Computed values

DFT (PBEsol) run on β-Si3N4(0001) with 6.0 NH2 and 6.0 NH per nm², band of the bend of NH bonded to two Si (2 modes per cell) at the reacting site before the step N-H* + SiH2I2 → N-SiH2I* + HI, 1.5 nm² cell (remark: not checked against measurements) finished: surface-normal component of the infrared intensity per cell = 18 km/mol
DFT (r2SCAN) run on α-alumina, nickel incorporated on the aluminum sublattice, charge +1 finished: Ni off-site displacement Δr = 0.10 Å
B2GP-PLYP-D3(BJ)//ωB97X-D3(BJ) run on gas-phase dissociative ionization e⁻ + CH2NHMe → MeN=CH2 + H⁺ + 2 e⁻, parent molecule: methylaminomethyl radical (remark: not checked against measurements) finished: thermochemical onset at 0 K = 15.04 eV
HSE06 on r²SCAN geometries run on amorphous 3:1:1 indium-gallium-zinc oxide, O atom (bonded to 2 In and 1 Ga; 3.20 Å from the defect) at interstitial H (charge -1; as H on metal; nearest metals In at 1.8 Å, Ga at 1.9 Å, In at 2.8 Å, In at 3.0 Å and In at 3.2 Å) (remark: such values missed their lab check; a learned potential made the glass; usually not the lowest form at this charge) finished: electric quadrupole coupling constant C_Q of the O-17 nucleus = 4.34 MHz
r²SCAN+rVV10 run on amorphous phase of Si2N2O, one Ar atom, at one cell's lowest site, centred 2.67 Å from the nearest atom of the undisturbed glass, closest contact Ar to O 2.79 Å, at rest (remark: a learned potential made the glass) finished: argon partial charge from Bader analysis = -0.01 e, largest atomic displacement u_max (glass atoms only) = 0.12 Å, glass deformation energy E_def = 0.07 eV
DFT (LDA) run on wurtzite ZnO with Na on 8.33% of the cation sites and Al on 8.33% of the cation sites, stress-free, one quasi-random Zn40Na4Al4O48 cell (remark: not checked against measurements) finished: open-circuit longitudinal sound velocity along the c axis = 6.37 km s⁻¹
r²SCAN+rVV10 run on bilayer van der Waals heterostructure of ZrS2 on GaSe in the antiparallel AbbA CbA configuration, sites lettered from the bottom, anions in capitals, strained to a common lattice (remark: not checked against measurements) finished: calculated bandgap energy = 0.81 eV
ωB97X-D3(BJ) run on gaseous AsS⁻, triplet, anion of: arsenic monosulfide finished: interatomic distance d(As-S) = 2.101 Å
DFT (LDA) run on bilayer of MoSSe (Se-Mo-S from the bottom) on MoSSe (S-Mo-Se from the bottom) in AbA AbA stacking, sites lettered from the bottom, anions in capitals (remark: not checked against measurements) finished: energy relative to AbA BcB stacking = 64.85 meV per unit cell, perpendicular distance between facing atomic planes of neighbouring layers = 3.819 Å
PBEsol on r²SCAN+rVV10 geometries run on perovskite (SrHfO3)_8 cell with Mg occupying 1 and Nb occupying 2 of the Hf positions, lowest arrangement found, stress-free, space group P-1, pseudocubic axes a ≤ b ≤ c (remark: not checked against measurements) finished: average BEC of Sr along a = 2.54 e, average Born effective charge of Sr along the b axis = 2.51 e, site-averaged BEC of Sr along c = 2.55 e, average BEC of Mg along a = 2.35 e, average Born effective charge of Mg along the b axis = 2.72 e, site-averaged BEC of Mg along c = 2.71 e
DFT (r2SCAN) run on regular Si-N bond near the interface of Si3N4 on Si(001), 0.5 Å into the Si from interface 1, total charge 0, reaction: Si-N + H2O → Si-OH + H-N (remark: one path at one site in one model; the start is hardly a minimum; not checked against measurements) finished: forward barrier height = 0.01 eV, reaction energy, ΔE = -0.61 eV
HISS run on an N dangling bond (backed by two Si and one Ga) near the interface of Si3N4 on the polar faces of GaN, 1.4 Å into the amorphous Si3N4 from interface 1, the Ga face, (0001), of GaN against Si3N4, Fermi level at the VBM of GaN, against H2 molecules (remark: one site in one model; not checked against measurements) finished: formation energy in charge state 0, referenced to the H-passivated site = 2.81 eV, formation energy in charge state -1, referenced to the H-passivated site = 3.78 eV
DFT (LDA) run on ZrO2:Gd (Pca2₁, 6.25% cation-site substitution, 1.56% of O sites vacant for charge balance), (001) film at +1% biaxial strain, one quasi-random Zr30Gd2O63 cell, lowest unconstrained path found for polarization reversal in 32 formula units (remark: not checked against measurements) finished: ferroelectric switching energy barrier = 17.5 meV per formula unit
r²SCAN+rVV10 run on Mo_6 cluster on α-cristobalite SiO2(101) with 4.9 single silanols per nm², lowest heaped or upright form (remark: may include a change of the surface itself) finished: shortest Mo-Mo internuclear distance in the cluster = 2.19 Å, shortest adsorbate–O(surface) distance = 2.25 Å, overall charge state of the cluster from Bader charge analysis = 0.23 e, cluster-projected net spin moment, Hirshfeld scheme = 0.0 μB, adhesion energy relative to the free cluster frozen in its supported geometry (positive = bound) = 2.65 eV
ωB97M-V/SMD//B3LYP-D4 run on Si-Ge bond oxidation in SiGe (modeled as a SiH(GeH3)2-GeH3 cluster) by peracetic acid (PAA) in aqueous solution, 3 further explicit waters, etchant at 1 mol/L, multistep oxidation (remark: this method missed its lab check; ωB97M-V's barriers for Ge and SiGe are far above those from measured etch rates) finished: gas-phase electronic component of the free-energy barrier at 25 °C = 113.5 kJ mol⁻¹, implicit-solvent correction to the activation free energy at 25 °C = -43.5 kJ mol⁻¹, ZPE part of the Gibbs barrier (25 °C) = -4.0 kJ mol⁻¹, thermal enthalpy contribution to the Gibbs free energy of activation at 25 °C = 0.4 kJ mol⁻¹, activation entropy term −TΔS‡ at 25 °C = 55.0 kJ mol⁻¹
r²SCAN-D4//ωB97X-D3(BJ) run on reaction C2F5CN(g) + e⁻ → CF3CFCN⁺(g) + F⁻(g) + e⁻, parent molecule: pentafluoropropionitrile (remark: not checked against measurements) finished: thermochemical onset at 0 K = 11.29 eV
HSE06 on r²SCAN geometries run on amorphous In-Ga oxide (In:Ga = 1:2), O atom (bonded to 2 In and 2 Ga; 2.61 Å from the defect) at an O vacancy (charge 0; the missing O was bonded to 1 In and 3 Ga; nearest metals In at 1.8 Å, Ga at 1.9 Å, Ga at 2.3 Å, Ga at 2.3 Å and Ga at 3.2 Å) (remark: such values missed their lab check; a learned potential made the glass) finished: electric quadrupole coupling constant C_Q of the O-17 nucleus = 2.32 MHz
DFT (r2SCAN) run on 3C-SiC (F-43m) with Bi on 6.25% of the C sites (3.0×10²¹ cm⁻³), periodic array of neutral dopants, at the undoped r2SCAN lattice, no spin-orbit coupling (remark: not checked against measurements; one dopant per cell can't show mixed charge states) finished: number of conduction-band electrons per donor = 1
DFT (PBEsol) run on molybdenum in Im-3m, substitutional Ir (Mo site) at the 1/2⟨111⟩ dislocation of screw character, Burgers vector 1/2⟨111⟩, line along ⟨111⟩, one defect per 8.1 Å of line finished: distance between Ir and its closest neighboring atom at the core = 2.65 Å, q_Löwdin(Ir) at the dislocation core = 0.21 e, distance of the lowest-energy site from the dislocation core centre = 1.6 Å, excess Voronoi cell volume at its preferred segregation site in the solute-free core = 3.3 %
ωB97M-V//ωB97X-D3(BJ) run on gaseous Hf(vinyl)3, name: trivinylhafnium (remark: not checked against measurements) finished: adiabatic ionization potential = 5.60 eV
hybrid DFT (HSE06) run on wurtzite gallium nitride, complex formed by boron incorporated on the gallium sublattice and interstitial nitrogen, charge +2, spin 1/2, about Cs symmetry, nucleus: N with 1 B at 1.46 Å and 3 Ga at 1.94 to 2.07 Å, 2.41 Å from the atom with the most spin finished: smallest-magnitude principal value of the ¹⁴N hyperfine tensor = 4.59 MHz, ¹⁴N A-tensor eigenvalue of intermediate magnitude = 4.61 MHz, ¹⁴N hyperfine A-tensor eigenvalue with the largest absolute value = 8.64 MHz, core polarisation term of the ¹⁴N isotropic HFCC = -1.13 MHz
hybrid DFT (HSE06) run on wurtzite aluminum nitride in P63mc, complex formed by hafnium incorporated on the aluminum sublattice and oxygen incorporated on the nitrogen sublattice, in its lowest form at each charge (remark: not checked against measurements) finished: hydrostatic strain-induced shift in formation energy for charge state q = +1 at ΔV/V = -1.5%, with E_F at the valence band maximum = 170 meV, hydrostatic strain-induced shift in formation energy for charge state q = +1 at ΔV/V = +1.5%, with E_F at the valence band maximum = -166 meV, ΔE_form (-2% biaxial strain, (001) plane, q = +1, E_F at VBM) = 199 meV, ΔE_form (+2% biaxial strain, (001) plane, q = +1, E_F at VBM) = -242 meV, ΔE_form (-1% strain, uniaxial stress ∥ [100], q = +1, E_F at VBM, most stable orientation) = 14 meV, ΔE_form (+1% strain, uniaxial stress ∥ [100], q = +1, E_F at VBM, most stable orientation) = -54 meV
ωB97M-V//PBE0-D3(BJ) run on gas-phase reaction SiPh(NMe2)3 → Si(NMe2)3 + Ph (remark: not checked against measurements) finished: bond-breaking enthalpy at 298 K = 443.7 kJ mol⁻¹, ΔG (298 K, 1 bar) = 381 kJ mol⁻¹, ΔG (500 K, 1 bar) = 338 kJ mol⁻¹, ΔG (700 K, 1 bar) = 295 kJ mol⁻¹
HISS run on N_O in amorphous In-Zn oxide (In:Zn = 1:1), at an O site originally bonded to Zn at 1.97 Å, Zn at 1.98 Å, Zn at 2.02 Å, In at 2.21 Å (remark: a learned potential made the glass; not checked against measurements, and a related check on crystals missed; a single hole may be bound too weakly; one site in one model) finished: effective correlation energy U = -0.27 eV
PBEsol on r²SCAN geometries run on one extra Mg atom in carbon-doped silicon oxide (SiCOH) with a 1:3 methyl-to-Si ratio, Fermi level at mid-gap (remark: not checked against measurements; the glass is a bond-switching model) finished: minimum-energy charge state q = 2 e
DFT (r2SCAN) run on Cu in Fm-3m, free-standing 5.01 nm thick (100) film, 28 atomic layers, 300 K, current along [011], by projection on atomic spheres finished: fraction of the ballistic conductance carried by layer 7 from the top = 3.6 %, fraction of the ballistic conductance carried by layer 8 from the top = 3.6 %, fraction of the ballistic conductance carried by layer 9 from the top = 3.6 %, fraction of the ballistic conductance carried by layer 10 from the top = 3.6 %, fraction of the ballistic conductance carried by layer 11 from the top = 3.6 %, fraction of the ballistic conductance carried by layer 12 from the top = 3.6 %
scalar-relativistic r²SCAN run on two-atom system of uncharged Mn and Pd in free space, lowest electronic state found, positive if the Pd end is positive finished: dipole at 0.25 Å internuclear separation = -1.77 D, dipole at 0.3 Å internuclear separation = 0.63 D, dipole at 0.35 Å internuclear separation = 1.57 D, dipole at 0.4 Å internuclear separation = 1.41 D, dipole at 0.45 Å internuclear separation = 1.61 D, dipole at 0.5 Å internuclear separation = 2.32 D
ωB97M-V/SMD//B3LYP-D4 with 12 explicit outer waters run on the aqueous equilibrium [CeF4(H2O)4] + F⁻ ⇌ [CeF5(H2O)2]⁻ + 2 H2O (remark: this method missed its lab check; the method's mean absolute error on like measurements is 1.8 log units) finished: log K for binding at 25 °C = 2.0, standard reaction Gibbs energy at 25 °C = -11.3 kJ mol⁻¹
r²SCAN ΔSCF run on In-Zn-O in the amorphous phase (In:Zn at. ratio 1:3), Zn atom (with a share of the trapped electrons; neighbours O at 2.00, 2.01 and 2.28 Å; nearest metal Zn at 2.59 Å; 1.69 Å from the defect) at an O vacancy (charge 0; the missing O was bonded to 1 In and 3 Zn; nearest metals Zn at 1.7 Å, Zn at 1.9 Å, In at 2.2 Å, Zn at 2.4 Å and Zn at 3.1 Å) (remark: not checked against measurements; a learned potential made the glass; it may ionize in a larger cell) finished: XPS chemical shift ΔE_b of the Zn 2p level relative to its mean in the defect-free film = -0.05 eV
DFT (r2SCAN) run on amorphous 3:1:2 indium-gallium-zinc oxide, O atom (bonded to 1 In, 1 Ga and 2 Zn; 3.62 Å from the defect) at interstitial H (charge +1; as a hydroxyl; nearest metals Zn at 2.3 Å, Zn at 2.3 Å, Zn at 2.5 Å, In at 2.6 Å and In at 2.7 Å) (remark: not checked against measurements; a learned potential made the glass; without the cell's charged background, about 0.2 eV higher per unit of positive charge; with the core hole its sign may differ) finished: initial-state O 1s core-level binding energy shift relative to the O average in the defect-free film = -0.11 eV, initial-state chemical shift of the O 1s XPS binding energy from the same atom's defect-free value = 0.27 eV
r²SCAN+rVV10 run on a shorted capacitor of polar (Pca21) Hf0.5Zr0.5O2 (001) between W(110) electrodes, 8 cation planes thick, ordered alloy, bcc W strained to fit the film, abrupt single-domain model, polarization counted from cubic fluorite, with 1 O added for each outermost cation at its top interface, polarized toward the top interface, at the interface that the polarization points away from (remark: not checked against measurements) finished: N_contacts/A for O(film)–W(electrode) = 18.9 per nm², d_min(O_film–W_electrode) = 2.07 Å, ⟨d⟩ of O(film)–W(electrode) contacts = 2.18 Å, N_contacts/A for Zr(film)–W(electrode) = 13.9 per nm², d_min(Zr_film–W_electrode) = 2.93 Å, ⟨d⟩ of Zr(film)–W(electrode) contacts = 3.40 Å
a collision-limit estimate on ωB97M(2)//PBE0-D3(BJ) run on gas-phase reaction BH2(NEtMe) → BH2 + NEtMe (remark: not checked against measurements) finished: log10 of the upper-bound first-order rate constant (s⁻¹) in the high-pressure limit at 200 °C = -42.2, log10 of the upper-bound first-order rate constant (s⁻¹) in the high-pressure limit at 300 °C = -31.5, log10 of the upper-bound first-order rate constant (s⁻¹) in the high-pressure limit at 400 °C = -24.0